compound	space group	method	result
Cs2NiF6	Fm-3m	r2SCAN+U	energy above hull 0.0 meV/atom; density 4.14 g/cm³
Li2BiPuS4	P2/m	r²SCAN	electron density of states mass 19 m_e; effective density of conduction states at 300 K 2e+21 per cm³; distance to the next conduction band of its spin 0.00 eV; hole mass 30 m_e; hole density of states mass 11 m_e; effective density of valence states at 300 K 8.9e+20 per cm³
LaCu2Al2	I4/mmm	r²SCAN	elastic constant (C11) 149 GPa; elastic constant (C12) 46.8 GPa; elastic constant (C13) 73.6 GPa; elastic constant (C33) 122 GPa; elastic constant (C44) 60.6 GPa; elastic constant (C66) 26.9 GPa
Tl2PuO2Cl4	C2/m	r2SCAN+rVV10	electron density of states mass 12 m_e; effective density of conduction states at 300 K 1.1e+21 per cm³; distance to the next conduction band of its spin 0.15 eV; distance to the conduction bottom of the other spin 0.29 eV; hole mass 2.1 m_e; hole density of states mass 3.1 m_e